1. Ta3V2 (I4/mmm, tetragonal): DFT-r2SCAN density ρ 13.23 g cm⁻³, mean distance to the closest neighbouring atom 2.726 Å, lattice parameter along the a axis 3.179 Å, c 16.02 Å, ⟨d_NN⟩ (V site, 8-fold coordination) 2.734 Å
2. Cl6GaIn2Na (R-3, rhombohedral): DFT-r2SCAN density ρ 3.419 g cm⁻³, mean distance to the closest neighbouring atom 2.586 Å, lattice parameter along the a axis 7.325 Å, c 16.78 Å, ⟨d_NN⟩ (Ga site, 6-fold coordination) 2.375 Å
3. O2Zn (Pa-3, cubic), under biaxial strain of +2% in the (001) plane: DFT-HSE06 density ρ 5.426 g cm⁻³, mean distance to the closest neighbouring atom 1.662 Å, shortest O nearest-neighbour distance 1.455 Å, longest O–neighbour distance in the first coordination sphere 1.455 Å, relative change in the (001) interplanar spacing -1.740 %; vs observed: unstrained O2Zn (Pa-3): density 5.5 g/cm³ (298 K)
4. C2N4NbTa4Zr (Cm, monoclinic): DFT-r2SCAN density ρ 11.41 g cm⁻³, mean distance to the closest neighbouring atom 2.098 Å, lattice parameter along the a axis 10.45 Å, b-axis length 5.920 Å, c 5.341 Å, lattice angle β of the conventional cell 119.5 °
5. CdIn2GeSb4 (I-42m): DFT-PBEsol density ρ 5.707 g cm⁻³, mean distance to the closest neighbouring atom 2.717 Å, lattice parameter along the a axis 6.439 Å, c 12.66 Å, mean Sb–neighbor distance (4 nearest neighbors) 2.774 Å
6. TaWPt6 (P-6m2): DFT-r2SCAN density ρ 20.65 g cm⁻³, mean distance to the closest neighbouring atom 2.723 Å, lattice parameter along the a axis 5.538 Å, c 4.650 Å, ⟨d_NN⟩ (Ta site, 12-fold coordination) 2.788 Å
7. Au3S3TaTe (R3m, rhombohedral): DFT-r2SCAN density ρ 7.646 g cm⁻³, mean distance to the closest neighbouring atom 2.439 Å, lattice parameter along the a axis 8.709 Å, c 9.877 Å, ⟨d_NN⟩ (Au site, 6-fold coordination) 2.714 Å
8. Al2As3Ga4Sb3 (P3m1, trigonal): DFT-r2SCAN density ρ 4.950 g cm⁻³, mean distance to the closest neighbouring atom 2.517 Å, lattice parameter along the a axis 4.178 Å, c 20.48 Å, ⟨d_NN⟩ (Al site, 4-fold coordination) 2.560 Å